DFT results

Sr3ScCrO6 [R-3c, No. 167] | MACE-MPA-0+D3(BJ) (machine-learned potential) (remark: not the ground state) | elastic stiffness c44 56.61 GPa | polycrystalline Poisson's ratio ν (Hill average) 0.257
CoPdNi2 [P4/mmm, No. 123], Mn on the Co site, 1 in 8 | r2SCAN | density of states within about 0.4 eV of the Fermi energy 0.975 states/eV per atom | spin polarisation of the electronic states near the Fermi level -66.07 % | cell spin magnetic moment 30.86 μ_B | largest single-site spin moment (m_max) 3.614 μ_B
In4AlP4Sb [Imm2, No. 44] | HSE06 | E_f -0.3 eV per atom
Al4Si [I4/m, No. 87], (001) surface plane, 14.1 Å film | r2SCAN | density of states within about 0.2 eV of the Fermi energy 0.376 states/eV per atom